Compound & Symmetry & System & Method & V/N [Å3/atom] \\
\hline
YScAl2N4 & #12 & +2.4% equibiaxial strain in (010) & PBEsol & 10.9 \\
CaPd2GeAs & #42 & - & OFR2 & 18.5 \\
Cs2KAt3 & P-3m1 & - & PBEsol & 54.8 \\
Sc6Os3RuAu2 & #107 & - & r2SCAN+SOC & 17.2 \\